Calculations on the band of the Si-H stretch of SiH bonded to three Si (4 modes per cell) at the reacting site before the step Si-H* + SiCl4 → Si-SiCl3* + HCl on H-terminated Si(100)-(2×1) (one H per dimer atom) (lateral cell size 1.2 nm²) with DFT-PBEsol (remark: not checked against measurements; rough, from few k-points) yield an infrared intensity (per cell, summed over both in-plane directions) of 75 km/mol. With DFT-PBEsol, we obtain for the band of the antisymmetric Hf-O stretch of O bonded to C and Hf (one mode per cell) at the reacting site after the step O-H* + Hf(OMe)4 → O-Hf(OMe)3* + MeOH on OH-terminated α-cristobalite SiO2(101) with 4.9 single Si-OH groups per nm² (lateral cell size 1.6 nm²) (remark: not checked against measurements; the product may have lower forms; less sure, as it couples to atoms that were held; rough, from few k-points) an infrared intensity (per cell, summed over both in-plane directions) of 280 km/mol.